BiTa3(PO4)6 (R3) was studied in r2SCAN, where its mean longitudinal polar phonon equals 80 meV.

SrLiSb (Pnma, no. 62) was studied in r2SCAN and r2SCAN+rVV10, where its highest polar longitudinal frequency equals 349 cm-1.

Within HSE06, SnHg2SiP4 (I-4, no. 82) is found to have an electronic permittivity of 11.7, a refractive index of 3.42, a birefringence of 0.036, a reflectance below the gap of 0.299 and an electronic polarisability of 34.6 Å³ per formula unit.

Co2SrF6 (P-31m, no. 162) was studied in r2SCAN+U, where its highest mode slope equals 8.0 cm-1/GPa, its highest mode Gruneisen parameter equals 1.30, its least Gruneisen parameter of modes from 50 cm-1 equals -5.0 and its bulk modulus equals 74 GPa.